Relaxed structures from a DFT study of In on Ge's site at the 90° Shockley partial in Ge (Fd-3m)

They can include metastable forms and reference structures, such as a clean host or a free molecule. Learned potentials proposed many of the starting structures, and made any amorphous part.

The defect in the dipole's cell (Ge575In, charge -1), relaxed in r2SCAN:
576
Lattice="19.6782 -19.7375 0.0104 21.9969 19.7375 -0.0297 0 0 16.0607" pbc="T T T"
Ge 20.508 -16.853 0.014
Ge 22.787 -16.016 0.013
Ge 15.738 -13.565 0.006
Ge 22.695 -13.558 0.009
Ge 18.054 -12.734 0.013
Ge 24.973 -12.691 0.007
Ge 11.005 -10.311 0.011
Ge 18.025 -10.266 0.008
Ge 24.948 -10.249 0.003
Ge 20.346 -9.446 0.007
Ge 20.378 -6.984 0.008
Ge 27.27 -6.994 -0.004
Ge 15.732 -6.16 0.001
Ge 22.703 -6.159 0.004
Ge 29.576 -6.194 0.018
Ge 8.611 -6.145 0.007
Ge 29.612 -3.751 0.028
Ge 36.334 -3.817 -0.012
Ge 15.835 -3.69 0.002
Ge 22.81 -3.697 0.005
Ge 3.828 -2.874 0.02
Ge 18.208 -2.879 0.002
Ge 25.141 -2.87 -0.004
Ge 18.522 -0.427 0.009
Ge 1.128 0.417 0.032
Ge 20.856 0.417 -0.011
Ge 28.162 2.835 -0.011
Ge 35.555 2.826 -0.015
Ge 7.672 2.918 -0.006
Ge 21.146 2.87 0.001
Ge 14.354 3.017 0.016
Ge 23.491 3.702 0
Ge 37.848 3.704 0.007
Ge 16.657 3.762 0.003
Ge 30.621 6.093 0.036
Ge 16.719 6.198 0.006
Ge 23.606 6.164 -0.001
Ge 19.025 7.003 -0.001
Ge 25.948 6.975 0
Ge 25.98 9.445 -0.003
Ge 12.159 9.456 -0.013
Ge 19.047 9.45 0.002
Ge 14.459 10.249 0.024
Ge 21.35 10.281 -0.007
Ge 28.314 10.263 0.007
Ge 21.315 12.738 -0.009
Ge 28.287 12.741 -0.006
Ge 16.726 13.491 -0.01
Ge 23.619 13.566 -0.012
Ge 23.523 16.026 -0.013
Ge 18.899 16.832 -0.013
Ge 3.494 -0.411 0.081
Ge 7.949 0.45 0.071
Ge 30.532 3.612 0.099
Ge 14.435 12.68 0.058
Ge 31.927 -3.018 0.175
Ge 13.923 0.64 0.275
Ge 32.495 -0.689 0.687
Ge 11.603 0.648 1.304
Ge 34.8 -0.648 1.728
Ge 11.04 3 1.84
Ge 12.197 -6.084 1.941
Ge 12.233 -3.579 1.874
Ge 24.337 0.409 1.94
Ge 8.716 7.069 1.937
Ge 17.065 -16.852 2.027
Ge 19.353 -16.012 2.029
Ge 19.237 -13.555 2.017
Ge 26.124 -13.525 1.998
Ge 14.501 -12.8 2.012
Ge 21.539 -12.729 2.015
Ge 14.5 -10.302 2.006
Ge 21.505 -10.271 2.011
Ge 28.377 -10.247 1.983
Ge 16.839 -9.465 2.017
Ge 30.691 -9.495 2.003
Ge 9.837 -9.44 2.021
Ge 23.808 -9.435 2.013
Ge 30.686 -7.077 2.011
Ge 16.876 -6.985 2.021
Ge 23.838 -6.984 2.011
Ge 9.843 -6.929 2.01
Ge 19.221 -6.17 2.017
Ge 26.147 -6.165 2.004
Ge 5.032 -3.685 2.033
Ge 19.329 -3.703 2.021
Ge 26.241 -3.711 2.006
Ge 35.23 -3.036 2.013
Ge 21.678 -2.874 2.01
Ge 28.553 -2.908 2.042
Ge 7.355 -2.826 2.042
Ge 14.678 -2.818 1.987
Ge 21.967 -0.419 1.992
Ge 28.815 -0.446 1.959
Ge 17.491 0.421 2.039
Ge 39.374 0.419 1.989
Ge 4.266 2.889 2.014
Ge 17.713 2.878 2.015
Ge 24.627 2.865 2.008
Ge 34.161 3.521 1.974
Ge 27.007 3.65 2.006
Ge 20.034 3.703 2.011
Ge 6.51 3.771 1.98
Ge 13.268 3.896 1.997
Ge 34.155 6.044 1.982
Ge 27.12 6.133 2
Ge 20.143 6.16 2.007
Ge 13.297 6.301 2.011
Ge 29.48 6.948 2.044
Ge 15.607 7.031 2.014
Ge 22.462 6.994 2.005
Ge 29.497 9.443 2.023
Ge 15.612 9.457 2.027
Ge 22.498 9.457 2.004
Ge 17.905 10.273 2.011
Ge 24.819 10.282 2.001
Ge 17.869 12.715 2.012
Ge 24.793 12.749 2
Ge 20.153 13.554 2.001
Ge 27.114 13.584 2.001
Ge 20.054 16.005 1.994
Ge 22.331 16.848 1.993
Ge 22.02 19.31 2.004
Ge 32.98 -6.301 2.112
Ge 15.177 -0.387 2.085
Ge 4.67 0.437 2.087
Ge 31.678 2.777 2.116
Ge 32.968 -3.884 2.175
Ge 7.084 -0.355 2.196
Ge 31.114 0.354 2.4
Ge 11.74 -0.358 3.607
Ge 35.759 0.347 3.827
Ge 11.13 -2.766 3.909
Ge 38.175 -0.438 3.937
Ge 27.669 0.384 3.938
Ge 9.887 3.855 3.861
Ge 9.872 6.278 3.921
Ge 20.522 -16.848 4.034
Ge 22.798 -16.007 4.034
Ge 15.724 -13.587 4.016
Ge 22.693 -13.556 4.023
Ge 18.045 -12.752 4.021
Ge 24.979 -12.725 4.017
Ge 11.003 -10.309 4.024
Ge 18.021 -10.285 4.019
Ge 24.941 -10.281 4.015
Ge 20.343 -9.46 4.019
Ge 27.233 -9.462 3.999
Ge 13.332 -9.434 4.005
Ge 20.378 -6.998 4.018
Ge 27.237 -7.035 4.01
Ge 13.35 -6.928 3.984
Ge 29.548 -6.304 4.014
Ge 22.698 -6.164 4.017
Ge 8.682 -6.055 4.029
Ge 15.712 -6.133 4.026
Ge 29.576 -3.898 4.027
Ge 36.339 -3.78 4.049
Ge 15.788 -3.651 4.034
Ge 22.804 -3.707 4.014
Ge 8.669 -3.534 4.022
Ge 3.799 -2.882 4.03
Ge 18.183 -2.866 4.029
Ge 25.127 -2.881 4.009
Ge 3.477 -0.419 4.037
Ge 25.353 -0.424 3.985
Ge 1.152 0.427 4.012
Ge 20.871 0.414 4.035
Ge 28.156 2.818 4.034
Ge 35.478 2.821 3.963
Ge 14.288 2.906 3.981
Ge 21.148 2.87 4.02
Ge 7.623 3.018 4.013
Ge 16.599 3.708 4.017
Ge 23.49 3.701 4.011
Ge 37.806 3.68 3.983
Ge 16.695 6.16 4.02
Ge 23.614 6.168 4.008
Ge 32.995 6.916 4.004
Ge 19.005 6.98 4.013
Ge 25.96 6.985 4.002
Ge 12.159 7.071 4.016
Ge 19.036 9.43 4.013
Ge 12.153 9.49 4.023
Ge 25.997 9.465 4.005
Ge 14.47 10.234 4.047
Ge 21.337 10.271 4.012
Ge 28.334 10.31 4.017
Ge 21.305 12.728 4.009
Ge 28.333 12.802 4.008
Ge 16.722 13.516 4.03
Ge 23.607 13.557 4.005
Ge 23.503 16.013 4
Ge 18.903 16.847 4
Ge 18.499 -0.412 4.087
Ge 14.033 0.444 4.063
Ge 30.637 6.078 4.075
Ge 14.455 12.653 4.085
Ge 31.807 -3.005 4.183
Ge 30.609 3.568 4.158
Ge 8.05 0.629 4.299
Ge 31.243 -0.648 4.71
Ge 10.359 0.64 5.341
Ge 28.923 -0.64 5.75
Ge 39.35 0.41 5.943
Ge 10.92 2.982 5.87
Ge 17.014 -16.863 6.029
Ge 19.32 -16.028 6.034
Ge 19.223 -13.567 6.033
Ge 26.125 -13.508 6.038
Ge 14.549 -12.748 6.025
Ge 21.528 -12.741 6.031
Ge 14.524 -10.268 6.012
Ge 21.493 -10.284 6.03
Ge 28.387 -10.256 6.001
Ge 23.797 -9.455 6.022
Ge 30.686 -9.459 6.039
Ge 9.836 -9.447 6.034
Ge 16.858 -9.45 6.024
Ge 16.89 -6.98 6.022
Ge 23.819 -7.007 6.025
Ge 30.682 -7.039 6.047
Ge 9.842 -6.94 6.032
Ge 19.232 -6.168 6.024
Ge 26.125 -6.2 6.018
Ge 12.191 -6.094 6.008
Ge 26.187 -3.764 6.022
Ge 5.013 -3.701 6.027
Ge 19.343 -3.706 6.024
Ge 12.22 -3.59 5.984
Ge 28.491 -3.019 6.009
Ge 21.691 -2.874 6.023
Ge 35.173 -2.922 6.031
Ge 7.318 -2.821 6.019
Ge 34.895 -0.452 5.956
Ge 21.987 -0.421 6.035
Ge 24.322 0.423 6.015
Ge 4.279 2.902 6.027
Ge 17.692 2.87 6.029
Ge 24.625 2.878 6.021
Ge 13.229 3.741 5.998
Ge 20.018 3.695 6.019
Ge 27 3.685 6.018
Ge 34.314 3.657 6.019
Ge 6.526 3.796 6.042
Ge 34.225 6.135 6.01
Ge 13.265 6.186 6.007
Ge 20.136 6.156 6.02
Ge 27.106 6.157 6.019
Ge 8.733 7.05 5.956
Ge 15.573 6.982 6.031
Ge 22.459 6.986 6.015
Ge 29.463 6.964 6.049
Ge 15.596 9.42 6.049
Ge 22.495 9.449 6.016
Ge 29.493 9.455 6.026
Ge 17.896 10.243 6.022
Ge 24.816 10.272 6.012
Ge 17.872 12.685 6.021
Ge 24.787 12.738 6.009
Ge 20.149 13.556 6.015
Ge 27.102 13.574 6.01
Ge 20.058 16.015 6.012
Ge 22.339 16.854 6.009
Ge 22.038 19.321 5.982
Ge 32.982 -6.267 6.092
Ge 32.955 -3.844 6.146
Ge 14.632 -2.817 6.067
Ge 6.805 -0.383 6.128
Ge 4.503 0.434 6.068
Ge 17.317 0.425 6.096
Ge 31.987 2.799 6.132
Ge 14.891 -0.35 6.203
Ge 32.614 0.385 6.436
Ge 10.228 -0.39 7.62
Ge 10.851 -2.802 7.915
Ge 27.955 0.345 7.857
Ge 36.039 0.382 7.931
Ge 9.89 3.843 7.912
Ge 20.515 -16.852 8.038
Ge 22.793 -16.014 8.039
Ge 15.733 -13.567 8.041
Ge 22.698 -13.556 8.038
Ge 18.052 -12.738 8.042
Ge 24.976 -12.69 8.036
Ge 11.005 -10.301 8.044
Ge 18.021 -10.27 8.039
Ge 24.95 -10.247 8.033
Ge 13.343 -9.458 8.023
Ge 20.343 -9.449 8.037
Ge 27.251 -9.429 8.009
Ge 13.376 -6.969 7.999
Ge 20.376 -6.986 8.038
Ge 27.272 -6.989 8.026
Ge 15.731 -6.161 8.032
Ge 22.701 -6.161 8.034
Ge 29.58 -6.188 8.05
Ge 8.611 -6.143 8.037
Ge 36.324 -3.797 8.015
Ge 8.528 -3.667 8.027
Ge 15.834 -3.692 8.032
Ge 22.808 -3.699 8.035
Ge 18.207 -2.881 8.032
Ge 25.14 -2.874 8.027
Ge 18.521 -0.429 8.039
Ge 25.526 -0.429 7.96
Ge 38.343 -0.434 7.988
Ge 20.855 0.416 8.02
Ge 28.201 2.816 7.984
Ge 35.518 2.821 8.039
Ge 7.674 2.919 8.026
Ge 21.136 2.869 8.026
Ge 14.352 3.017 8.048
Ge 30.621 3.58 8.05
Ge 23.476 3.704 8.021
Ge 37.826 3.703 8.025
Ge 16.654 3.761 8.036
Ge 30.643 6.088 8.041
Ge 16.718 6.196 8.039
Ge 23.602 6.166 8.025
Ge 9.865 6.264 7.966
Ge 32.996 6.929 8.019
Ge 12.163 7.037 8.01
Ge 19.023 7.002 8.029
Ge 25.943 6.981 8.025
Ge 19.047 9.449 8.032
Ge 25.977 9.45 8.023
Ge 12.159 9.458 8.018
Ge 21.349 10.282 8.024
Ge 28.308 10.276 8.03
Ge 21.315 12.739 8.022
Ge 28.285 12.75 8.019
Ge 16.722 13.505 8.017
Ge 23.619 13.568 8.019
Ge 23.523 16.028 8.017
Ge 18.895 16.835 8.016
Ge 29.616 -3.742 8.059
Ge 3.828 -2.872 8.051
Ge 3.495 -0.409 8.112
Ge 1.131 0.418 8.061
Ge 7.951 0.451 8.102
Ge 14.46 10.25 8.054
Ge 14.436 12.681 8.088
Ge 31.927 -2.981 8.189
Ge 13.922 0.639 8.305
Ge 32.486 -0.636 8.723
Ge 11.603 0.648 9.335
Ge 34.8 -0.63 9.766
Ge 12.234 -3.578 9.904
Ge 11.04 3 9.872
Ge 17.071 -16.851 10.04
Ge 19.357 -16.011 10.044
Ge 19.239 -13.554 10.046
Ge 26.125 -13.524 10.029
Ge 14.503 -12.798 10.049
Ge 21.54 -12.728 10.043
Ge 14.501 -10.3 10.04
Ge 21.506 -10.271 10.041
Ge 28.377 -10.246 10.013
Ge 16.84 -9.464 10.049
Ge 30.691 -9.493 10.034
Ge 23.808 -9.435 10.042
Ge 30.684 -7.074 10.042
Ge 23.837 -6.983 10.041
Ge 9.844 -6.928 10.04
Ge 19.222 -6.169 10.048
Ge 26.147 -6.165 10.035
Ge 12.197 -6.083 9.971
Ge 26.241 -3.711 10.037
Ge 35.224 -3.023 10.045
Ge 21.679 -2.874 10.04
Ge 14.678 -2.817 10.017
Ge 21.97 -0.419 10.02
Ge 28.822 -0.446 9.998
Ge 24.341 0.408 9.968
Ge 39.373 0.42 10.018
Ge 4.266 2.889 10.044
Ge 17.714 2.878 10.046
Ge 24.629 2.865 10.009
Ge 34.164 3.525 10.042
Ge 20.034 3.703 10.041
Ge 27.008 3.653 9.998
Ge 6.51 3.771 10.01
Ge 13.268 3.897 10.029
Ge 34.157 6.048 10.025
Ge 27.119 6.136 10.017
Ge 20.143 6.16 10.037
Ge 13.297 6.302 10.042
Ge 15.607 7.032 10.046
Ge 22.462 6.994 10.034
Ge 8.716 7.07 9.968
Ge 29.498 9.446 10.029
Ge 22.498 9.457 10.034
Ge 17.905 10.274 10.038
Ge 24.819 10.282 10.031
Ge 17.868 12.716 10.035
Ge 24.794 12.749 10.03
Ge 20.153 13.555 10.031
Ge 27.114 13.584 10.032
Ge 20.053 16.006 10.022
Ge 22.331 16.848 10.022
Ge 22.019 19.311 10.031
Ge 9.838 -9.438 10.054
Ge 16.876 -6.984 10.051
Ge 32.975 -6.289 10.132
Ge 5.032 -3.685 10.064
Ge 19.33 -3.702 10.051
Ge 28.554 -2.908 10.077
Ge 7.355 -2.826 10.073
Ge 15.177 -0.387 10.115
Ge 4.67 0.438 10.118
Ge 17.491 0.421 10.069
Ge 31.679 2.781 10.128
Ge 29.478 6.952 10.051
Ge 15.611 9.458 10.058
Ge 32.96 -3.869 10.191
Ge 7.084 -0.354 10.226
Ge 31.114 0.359 10.468
Ge 11.739 -0.359 11.638
Ge 11.13 -2.767 11.939
Ge 35.766 0.352 11.874
Ge 9.885 3.855 11.892
Ge 24.977 -12.726 12.047
Ge 24.939 -10.283 12.046
Ge 20.346 -9.456 12.048
Ge 27.23 -9.466 12.029
Ge 13.333 -9.43 12.038
Ge 20.381 -6.994 12.049
Ge 27.233 -7.04 12.041
Ge 13.351 -6.925 12.014
Ge 29.541 -6.309 12.047
Ge 22.701 -6.161 12.047
Ge 22.808 -3.704 12.044
Ge 25.13 -2.877 12.04
Ge 25.361 -0.42 12.016
Ge 38.176 -0.438 11.966
Ge 1.149 0.426 12.041
Ge 27.674 0.396 11.969
Ge 28.12 2.84 12.026
Ge 35.53 2.834 12.007
Ge 14.29 2.906 12.012
Ge 21.159 2.871 12.044
Ge 7.62 3.017 12.045
Ge 16.602 3.708 12.049
Ge 23.506 3.699 12.031
Ge 37.839 3.684 11.998
Ge 23.618 6.167 12.034
Ge 9.871 6.278 11.952
Ge 32.991 6.911 12.045
Ge 19.007 6.98 12.043
Ge 25.963 6.981 12.029
Ge 12.159 7.072 12.046
Ge 19.037 9.431 12.041
Ge 26 9.462 12.032
Ge 21.339 10.269 12.042
Ge 28.339 10.297 12.041
Ge 21.306 12.727 12.039
Ge 28.336 12.793 12.034
Ge 23.607 13.555 12.035
Ge 23.502 16.012 12.029
Ge 18.904 16.846 12.029
Ge 20.517 -16.848 12.059
Ge 22.794 -16.008 12.061
Ge 15.732 -13.582 12.05
Ge 22.691 -13.557 12.053
Ge 18.05 -12.747 12.05
Ge 11.004 -10.314 12.056
Ge 18.026 -10.28 12.05
Ge 8.682 -6.057 12.06
Ge 15.714 -6.13 12.056
Ge 29.57 -3.906 12.061
Ge 36.344 -3.791 12.07
Ge 15.79 -3.649 12.064
Ge 8.669 -3.535 12.053
Ge 3.799 -2.884 12.061
Ge 18.185 -2.864 12.06
Ge 3.475 -0.42 12.066
Ge 18.502 -0.411 12.116
Ge 14.033 0.444 12.094
Ge 20.874 0.416 12.064
Ge 30.516 3.617 12.099
Ge 30.614 6.095 12.074
Ge 16.697 6.161 12.051
Ge 12.152 9.49 12.053
Ge 14.467 10.241 12.073
Ge 14.45 12.662 12.109
Ge 16.724 13.509 12.052
Ge 31.8 -3.022 12.203
Ge 8.049 0.629 12.33
Ge 31.281 -0.673 12.77
Ge 10.358 0.64 13.372
Ge 28.941 -0.622 13.783
Ge 10.919 2.981 13.901
Ge 28.385 -10.258 14.032
Ge 14.541 -10.245 14.042
Ge 26.126 -6.197 14.049
Ge 12.191 -6.093 14.039
Ge 12.22 -3.59 14.014
Ge 28.494 -3.004 14.04
Ge 7.317 -2.822 14.049
Ge 34.924 -0.507 13.991
Ge 24.323 0.427 14.044
Ge 39.35 0.409 13.975
Ge 13.229 3.741 14.029
Ge 20.031 3.696 14.049
Ge 27 3.688 14.048
Ge 34.394 3.681 14.034
Ge 34.263 6.141 14.038
Ge 13.265 6.186 14.037
Ge 27.106 6.158 14.049
Ge 8.731 7.048 13.987
Ge 22.465 6.982 14.045
Ge 22.498 9.445 14.046
Ge 24.82 10.267 14.043
Ge 17.872 12.682 14.048
Ge 24.788 12.734 14.039
Ge 20.149 13.554 14.045
Ge 27.106 13.564 14.04
Ge 20.059 16.013 14.041
Ge 22.339 16.853 14.039
Ge 22.037 19.32 14.012
Ge 17.022 -16.862 14.061
Ge 19.324 -16.028 14.065
Ge 19.224 -13.567 14.063
Ge 26.122 -13.509 14.069
Ge 14.564 -12.715 14.055
Ge 21.528 -12.74 14.062
Ge 21.494 -10.282 14.06
Ge 23.797 -9.454 14.053
Ge 30.685 -9.461 14.069
Ge 9.835 -9.449 14.065
Ge 16.87 -9.433 14.055
Ge 16.899 -6.968 14.052
Ge 23.82 -7.005 14.056
Ge 30.682 -7.041 14.077
Ge 9.842 -6.943 14.063
Ge 32.981 -6.266 14.122
Ge 19.239 -6.159 14.055
Ge 26.192 -3.759 14.053
Ge 5.014 -3.708 14.057
Ge 19.348 -3.7 14.054
Ge 35.194 -2.957 14.061
Ge 21.695 -2.869 14.053
Ge 14.633 -2.816 14.098
Ge 21.99 -0.418 14.064
Ge 4.5 0.434 14.098
Ge 17.32 0.427 14.126
In 31.951 2.805 14.141
Ge 4.271 2.901 14.058
Ge 17.701 2.871 14.059
Ge 24.63 2.88 14.051
Ge 6.52 3.794 14.073
Ge 20.141 6.157 14.05
Ge 15.573 6.986 14.059
Ge 29.464 6.959 14.079
Ge 15.594 9.425 14.076
Ge 29.494 9.447 14.058
Ge 17.897 10.241 14.051
Ge 32.958 -3.846 14.174
Ge 6.803 -0.384 14.159
Ge 14.894 -0.349 14.233
Ge 32.685 0.316 14.489
Ge 10.227 -0.391 15.65
Ge 10.851 -2.804 15.945
Ge 27.947 0.36 15.887
Ge 9.888 3.842 15.942
Ge 27.248 -9.433 16.039
Ge 13.376 -6.969 16.03
Ge 25.525 -0.425 15.991
Ge 38.346 -0.437 16.022
Ge 36.045 0.376 15.959
Ge 9.864 6.263 15.996
Ge 32.99 6.917 16.036
Ge 12.162 7.036 16.04
Ge 13.342 -9.457 16.051
Ge 8.527 -3.669 16.057
